Calculated properties

Within HSE06-D3(BJ)//r2SCAN+rVV10, the reaction aniline → NHPh* + H* (by N-H scission) on non-crystalline Al2O3 with 7.2 surface OH groups per square nanometer (slab cell with a surface area of 1.11 nm²) (remark: r2SCAN+rVV10 missed its lab check on barriers; one patch of a glass that a learned potential made; other bonds change too; the slab has a lower form) is found to have an energy barrier with respect to the adsorbed state of 1.32 eV and a transition-state level, with the zero of energy at the separated reactants of -0.18 eV.